First-principles data

At the r2SCAN level, BaMgPt2Ga2 [P-3m1] shows a Ba-5d N(EF) per eV per Ba atom of 0.43, a Pt-5d N(EF) per eV per Pt atom of 0.25, a Ga-4s N(EF) per eV per Ga atom of 0.057 and a Ga-4p N(EF) per eV per Ga atom of 0.62.

At the r2SCAN level, cubic Ti4Co7Ge6 [Im-3m] shows an E_form of -0.43 eV per atom.

At the r2SCAN+U level, tetragonal Fr2FeF6 [I4/mmm] shows a principal EFG component Vzz at the Fr site of -0.47 ×10²¹ V/m², an EFG asymmetry (Fr) of 0.00, a principal EFG component Vzz at the Fe site of 8.93 ×10²¹ V/m² and an EFG asymmetry (Fe) of 0.00.

According to r2SCAN, tetragonal Y3RuCu2 [P4/mmm] has a bulk elastic modulus of 86 GPa.

According to r2SCAN+U, tetragonal LaCeMo2O8 [I-4] has a spin splitting between the valence band edges of 2.94 eV and an onset of opposite-spin states above the bottom of the conduction band of 0.48 eV.

According to r2SCAN+U, tetragonal MgZn2MnO4 [I-42m] has a Pugh's ductility index (B/G) of 3.53, a longitudinal sound velocity of 6.32 km/s, a shear sound velocity of 2.87 km/s, an average elastic wave velocity vm of 3.23 km/s, a Debye temp. of 418 K and a κL,min of 1.3 W/(m·K).

At the r2SCAN+U level, Cs2AcPuO6 [Fm-3m] shows an E_form of -2.65 eV per atom.

According to r2SCAN+rVV10, monoclinic Ba12RhPt5 [C2/m] has a principal EFG component Vzz at the Rh site of -0.86 ×10²¹ V/m² and an EFG asymmetry (Rh) of 0.07.